Q: What does GGA-PBEsol give for an isolated Mn adatom at the B-type step (triangular microfacet) on Cu(111)?
A: The energy at the step's foot relative to the terrace is -0.757 eV.